Calculated properties

DFT-r2SCAN predicts that the (10-2) surface of AuRuTe4 (space group P2/m) has a vacuum work function of 5.2 eV.
DFT-r2SCAN gives ScZr2N2 (space group Immm) a shear modulus G of 99 GPa and a modulus of elasticity of 246 GPa.